formula, symmetry, case, functional, remark, E_vac − E_VBM [eV]
BaSrZnP2, Cmc21, "(100) surface, 8.5 Å film", sX-LDA, -, 3.49
CdHg2Zn2S5, R3m, "(11-20) surface, d_slab = 6.0 Å", HSE06, -, 6.45
NaNiO6I, P312, "(11-20) surface, d_slab = 7.4 Å", HISS, -, 9.48
MgZn2Te3, I-4m2, "(100) surface, 8.7 Å film", r²SCAN+D4, -, 5.65
KAu3Sn3, Pmmn, "(100) surface, d_slab = 4.7 Å", HSE06, -, 3.51
LiBaP, P6_3/mmc, "(11-20) surface, d_slab = 4.5 Å", HSE06, -, 2.15
TiSiC2, P3m1, "(11-20) surface, 9.7 Å film", PBEsol, -, 4.32
In2GaTeSe2, -, two-dimensional (2D) nanosheet, r2SCAN, doubtful, 5.73
BiTe2, C2/m, "two-dimensional (2D) nanosheet, 1-layer-thick film", TM, -, 4.93
MgZn4Se5, I-4, "(100) surface, d_slab = 4.5 Å", PBEsol, -, 5.88
Cd4S3Te, R3m, "(11-20) surface, d_slab = 10.6 Å", SG4, -, 5.28
In2PAs, Pca21, "(100) surface, 10.9 Å film", r2SCAN, -, 5.17
CoSeBr, C2/m, "two-dimensional (2D) nanosheet, N = 4 layers", r²SCAN+rVV10, -, 5.75
YAl3O6, C2/c, "(001) surface, d_slab = 10.2 Å", HSE06, -, 7.23
Ga2AlN2P, Imm2, "(100) surface, 5.1 Å film", HISS, -, 6.39
MgAgCl3, P2_1/m, "(010) surface, d_slab = 13.0 Å", HISS, -, 7.95
NaAlP2Se6, -, "As atom occupying a P lattice site in a sheet, doped with 7.14% arsenic", HISS, "doubtful: the step to a band edge, which was taken from another method's bands, may not hold here", 7.13
ZnInAsTe, R3m, "(11-20) surface, d_slab = 4.3 Å", r²SCAN+rVV10, -, 5.42
SrZrSe3 (strontium zirconium selenide), Pnma, "(010) surface, d_slab = 5.9 Å", HSE06, -, 6.45
HfTiS4, P2_1, "(001) surface, d_slab = 12.2 Å", r2SCAN, -, 5.64
RbBaBr3, Pmmn, "(100) surface, d_slab = 7.3 Å", PBEsol, -, 5.39
Bi2InS4I, C2/m, "(010) surface, d_slab = 3.9 Å", PBEsol, -, 6.30
stannite Ag2CdGeSe4, -, "(100) surface, d_slab = 8.8 Å", PBEsol, -, 5.58
RaO (radium oxide), Fm-3m, "(110) surface, d_slab = 10.0 Å", HSE06, -, 3.00